{"compound": "MgCdCr₄O₈", "space_group": "F4̄3m, cubic", "method": "PBEsol+DMFT at 600 K, paramagnetic", "maximum DMFT instantaneous local moment √⟨m_z²⟩ [μB]": 3.06, "largest long-lived local moment along one axis in paramagnetic DMFT [μB]": 2.9, "DMFT band gap in the paramagnetic phase [eV]": 2.9}
{"compound": "Li₄CoFeO₆", "space_group": "Cm, monoclinic", "method": "DFT (r2SCAN)", "heat of formation [eV atom⁻¹]": -1.71}
{"compound": "Ga₃O₃(PO₄)", "space_group": "R3m, rhombohedral", "method": "hybrid DFT (HSE06)", "calculated bandgap [eV]": 5.43}
{"compound": "CsTaCl6", "space_group": "R-3", "method": "DFT (PBE)", "calculated lowest direct bandgap [eV]": 2.93}
{"compound": "Tl2BeF4", "space_group": "P-3m1", "method": "DFT (r2SCAN)", "density [g cm⁻³]": 6.84, "decomposition energy ΔEd (compound minus competing phases) [meV/atom]": 17, "cohesive energy [eV atom⁻¹]": 4.26}
{"compound": "Cs₂CuO₃", "space_group": "P1̄, triclinic", "method": "r²SCAN+rVV10", "mean atomic volume [A^3/atom]": 23.1}
{"compound": "Y₂Hf₄O₁₁", "space_group": "Cm, monoclinic", "method": "DFT (PBE)", "heat of formation [eV atom⁻¹]": -3.45}
{"compound": "H₃₀Si₁₄C₆O₂₅", "space_group": "P1, triclinic", "method": "r²SCAN+rVV10", "density [g cm⁻³]": 1.32, "decomposition energy ΔEd (compound minus competing phases) [meV/atom]": 28, "cohesive energy [eV atom⁻¹]": 5.00}